Computed values

an extra titanium atom in CH$_{2}$-bridged organosilicate glass (SiCOH) with a CH$_{2}$ bridge fraction of 0.25 (in charge state +2, E$_{F}$ = (E$_{VBM}$ + E$_{CBM}$)/2, averaged over the most favourable site per cell) was studied in DFT-r2SCAN (remark: not checked against measurements; the glass is a bond-switching model), where its solution energy referenced to bulk Ti equals 2.68 eV and its solution energy relative to a free Ti atom equals -1.97 eV.

borosilicate glass (4 B : 15 Si) with a single W interstitial (in charge state +2, E$_{F}$ = (E$_{VBM}$ + E$_{CBM}$)/2, averaged over the most favourable site per cell) was studied in DD-PBE0 on r²SCAN geometries (remark: not checked against measurements; the glass is a bond-switching model), where its solution energy relative to a free W atom equals -1.63 eV.

Within optB86b-vdW on r²SCAN geometries, a lithium atom occupying a silicon lattice site in niobium disilicide (P6$_{2}$22, no. 180) (remark: not checked against measurements) is found to have a Li impurity formation energy, referenced to bulk Li and bulk Si of 1.13 eV.

Within PBEsol on r²SCAN geometries, copper at a substitutional site in silver (Fm-3m, no. 225) (remark: not checked against measurements) is found to have a solution energy of Cu relative to bulk Cu of 0.36 eV.

Within PBEsol on r²SCAN geometries, a bismuth atom occupying a molybdenum lattice site in dimolybdenum nitride (I4$_{1}$/amd, no. 141) (remark: not checked against measurements; the host's order may not be its lowest; the perfect host can distort, which makes this less sure; may not be converged with the cell's size) is found to have a Bi impurity formation energy, referenced to bulk Bi and bulk Mo of 3.81 eV.

A beryllium atom occupying a ruthenium lattice site in ruthenium aluminide (Pm-3m, no. 221) (element-rich limits at μ$_{i}$ = μ$_{i}$(pure element) or where a vacancy formation energy reaches zero, other compounds neglected) was studied in RPBE on r²SCAN geometries (remark: not checked against measurements), where its defect formation energy of dissolved Be, Ru-rich chemical potentials, bulk Be reference equals 0.84 eV and its defect formation energy of dissolved Be, Al-rich chemical potentials, bulk Be reference equals -0.43 eV.

An antimony interstitial in tantalum disilicide (P6$_{2}$22, no. 180) was studied in optB86b-vdW on r²SCAN geometries (remark: not checked against measurements; it pushes an atom of Si off its site), where its solution energy of Sb relative to bulk Sb equals 5.63 eV.

One H2O molecule in ZnSnO$_{3}$ in the amorphous state (min.-energy site, 1 cell, d(center–nearest atom) = 1.18 Å in pristine glass, min. contact d(H···O) = 1.39 Å) was studied in PBE0-D3(BJ) on r²SCAN+rVV10 geometries (remark: not checked against measurements; a learned potential made the glass; bonds of the glass change; for the intact gas, which may also react with the glass; the energy may include a settling of the glass), where its insertion energy (from the gas phase, negative when bound) equals -0.44 eV.

Within HSE06 on r²SCAN geometries, an excess In atom in non-crystalline Y$_{2}$O$_{3}$ (defect charge 0, energetically preferred site of each cell, arithmetic mean over cells) (remark: not checked against measurements; a learned potential made the glass) is found to have a solution energy relative to a free In atom of -0.18 eV.

A fluorine interstitial in osmium (P6$_{3}$/mmc, no. 194) (preferred site, F with 4 Os nearest neighbors, HF as F source and H$_{2}$ as by-product) was studied in PBEsol on rescaled r²SCAN geometries (remark: not checked against measurements), where its solution energy E$_{sol}$ excluding zero-point energy equals 8.08 eV and its solution energy including r2SCAN zero-point energy equals 8.08 eV.

A palladium atom occupying a zirconium lattice site in zirconium carbide (Fm-3m, no. 225) (element-rich limits at μ$_{i}$ = μ$_{i}$(pure element) or where a vacancy formation energy reaches zero, other compounds neglected) was studied in RPBE on r²SCAN geometries (remark: not checked against measurements), where its defect formation energy of dissolved Pd, Zr-rich chemical potentials, bulk Pd reference equals 4.26 eV and its defect formation energy of dissolved Pd, C-rich chemical potentials, bulk Pd reference equals 3.39 eV.

an excess Ni atom in non-crystalline GeO$_{2}$ (in charge state +1, E$_{F}$ = (E$_{VBM}$ + E$_{CBM}$)/2, averaged over the most favourable site per cell) was studied in HSE06 on r²SCAN geometries (remark: not checked against measurements; a learned potential made the glass), where its solution energy relative to a free Ni atom equals -3.75 eV.

A niobium interstitial in trinickel silicide (Pm-3m, no. 221) was studied in DFT-r2SCAN (remark: not checked against measurements; a lower, disordered structure isn't counted; it pushes an atom of Ni off its site), where its solution energy of Nb relative to bulk Nb equals 4.28 eV.

Within RPBE on r²SCAN geometries, Ir on Ti's site in Ti2AlN (P63/mmc) (remark: not checked against measurements) is found to have an Ir impurity formation energy, referenced to bulk Ir and bulk Ti of 2.34 eV.

Within DFT-r2SCAN, an oxygen interstitial in tantalum hemicarbide (P-3m1, no. 164) (preferred site, O with 4 Ta nearest neighbors, H$_{2}$O as O source and H$_{2}$ as by-product) (remark: not checked against measurements) is found to have a solution energy E$_{sol}$ excluding zero-point energy of 0.20 eV and a ZPE-corrected solution energy of 0.02 eV.

A molybdenum atom occupying an aluminum lattice site in Al$_{3}$Ru$_{2}$ (I4/mmm, no. 139) (lowest-energy inequivalent site) was studied in optB86b-vdW on r²SCAN geometries (remark: not checked against measurements), where its Mo impurity formation energy, referenced to bulk Mo and bulk Al equals 1.21 eV.

Cl trapped at a vacancy of C in Ti$_{2}$CN (I4$_{1}$/amd, no. 141) (neighbours of Cl: 6 Ti, 5 N, 7 C, one host N hopped from its site into a site of C, vacancy creation counted, Cl from Cl$_{2}$ gas, removed C to the pure element) was studied in PBEsol on rescaled r²SCAN geometries (remark: not checked against measurements), where its solution energy E$_{sol}$ excluding zero-point energy equals 1.45 eV and its solution energy including r2SCAN zero-point energy equals 1.50 eV.

Within PBEsol on r²SCAN geometries, an excess Ni atom in non-crystalline Y$_{2}$Si$_{2}$O$_{7}$ (in charge state +3, E$_{F}$ = (E$_{VBM}$ + E$_{CBM}$)/2, averaged over the most favourable site per cell) (remark: not checked against measurements; a learned potential made the glass) is found to have a solution energy referenced to bulk Ni of 4.06 eV and a solution energy relative to a free Ni atom of -1.40 eV.

Within optB86b-vdW on r²SCAN geometries, a rhenium atom occupying a tantalum lattice site in AlTa$_{2}$C (P6$_{3}$/mmc, no. 194) (remark: not checked against measurements) is found to have a Re impurity formation energy, referenced to bulk Re and bulk Ta of 1.49 eV.

Within RPBE on r²SCAN geometries, a chromium atom occupying a silicon lattice site in titanium disilicide (Fddd, no. 70) (element-rich limits at μ$_{i}$ = μ$_{i}$(pure element) or where a vacancy formation energy reaches zero, other compounds neglected) (remark: not checked against measurements) is found to have a defect formation energy of dissolved Cr, Ti-rich chemical potentials, bulk Cr reference of 0.96 eV and a defect formation energy of dissolved Cr, Si-rich chemical potentials, bulk Cr reference of 1.73 eV.

Within PBEsol on r²SCAN geometries, an iron atom occupying a carbon lattice site in tantalum carbide (Fm-3m, no. 225) (element-rich limits at μ$_{i}$ = μ$_{i}$(pure element) or where a vacancy formation energy reaches zero, other compounds neglected) (remark: not checked against measurements) is found to have a defect formation energy of dissolved Fe, Ta-rich chemical potentials, bulk Fe reference of 3.27 eV and a defect formation energy of dissolved Fe, C-rich chemical potentials, bulk Fe reference of 3.70 eV.

Within PBEsol on r²SCAN geometries, an excess Ru atom in non-crystalline Sc$_{2}$O$_{3}$ (in charge state +3, E$_{F}$ = (E$_{VBM}$ + E$_{CBM}$)/2, averaged over the most favourable site per cell) (remark: not checked against measurements; a learned potential made the glass) is found to have a solution energy referenced to bulk Ru of 3.03 eV and a solution energy relative to a free Ru atom of -4.73 eV.

Within rev-vdW-DF2 on r²SCAN+rVV10 geometries, one NH3 molecule in non-crystalline SiOₓ of composition x = 1.5 (Si$_{44}$O$_{66}$ cell) (min.-energy site, 1 cell, d(center–nearest atom) = 2.45 Å in pristine glass, min. contact d(N···Si) = 2.10 Å) (remark: not checked against measurements; the glass is a bond-switching model) is found to have an insertion energy (from the gas phase, negative when bound) of -0.68 eV.

Within r²SCAN+rVV10 on r²SCAN geometries, an extra Ta atom in amorphous InGaZnO4 (charge +5, Fermi level at mid-gap, mean over cells' lowest sites) (remark: not checked against measurements; a learned potential made the glass) is found to have a solution energy referenced to bulk Ta of -8.87 eV and a solution energy relative to a free Ta atom of -17.17 eV.